Crystal & System & Functional & Remark & Base-10 logarithm of the per-site reverse rate constant in s⁻¹ at 300 °C and unit coverages \\
\hline
*OH → *H + *O on Mo(110), O precoverage 10.7 atoms/nm² & supercell area of 1.12 nm² & harmonic transition-state theory on rev-vdW-DF2 & this method missed its lab check on clean surfaces' barriers; the layer rearranges into a lower form than its reference; the layer has a lower arrangement that the search missed & -1.6 \\
the reaction SiClF* → SiCl* + F* on Si-terminated tetragonal MoSi2(112) & - & harmonic transition-state theory on rev-vdW-DF2 & this method missed its lab check on barriers; the surface itself rearranges; the saddle has no imaginary mode on a rigid slab & 4.3 \\
formation of CHCCCHC* and an adsorbed hydrogen atom from CHCHCCHC* on silicon-terminated C49-type TiSi2(021) (Miller indices for a < c < b) & - & harmonic transition-state theory on r²SCAN+rVV10//rev-vdW-DF2 & the same calculation in rev-vdW-DF2 missed its lab check on barriers; the surface itself rearranges; the saddle has no imaginary mode on a rigid slab & 1.2 \\
splitting of an adsorbed Si2 molecule into 2 Si adatoms on Ru(0001) & - & harmonic transition-state theory on optB88-vdW//rev-vdW-DF2 & the same calculation in rev-vdW-DF2 missed its lab check on barriers & 9.5 \\